Computed values

formula, system, method, remark, quadrupole coupling C_Q of ¹⁷O [MHz], field-gradient asymmetry η
amorphous InGaZnO4 (cooled at 3 K/ps), "O atom (bonded to 1 In, 1 Ga and 1 Zn; 3.18 Å from the defect) at an O vacancy holding one H (charge +1; as H on metal; the missing O was bonded to 3 In and 1 Zn; nearest metals In at 2.1 Å, In at 2.1 Å, In at 2.5 Å, Zn at 2.7 Å and Ga at 3.1 Å)", DFT (r2SCAN), such values missed their lab check; a learned potential made the glass, 4.47, 0.34